r²SCAN gives the (211) ScAu2 surface (space group I4/mmm) a surface energy of 1.5 J/m2. r²SCAN gives the (0001) Li2Zr3Ta2C4N2 surface (space group P-3m1) a surface energy of 0.4 J/m2. r²SCAN predicts that the (21-30) TaW3C4 surface (space group P-6m2) has a surface energy of 3.6 J/m2. r²SCAN predicts that the (110) Cu2HgGeSeS3 surface (space group Cm) has a surface energy of 0.4 J/m2. r²SCAN predicts that the (11-22) Zr2Fe2GeSi surface (space group P-6) has a surface energy of 1.9 J/m2. r²SCAN predicts that the (111) Ta4WGe3 surface (space group I4/mcm) has a surface energy of 2.2 J/m2. r²SCAN gives the (100) surface of Ag3VO4 (space group P-43n) (remark: may be polar) a surface energy of 0.6 J/m2. r²SCAN gives the (0001) SrInGe4N7 surface (space group P63mc) (remark: may be polar) a surface energy of 1.6 J/m2.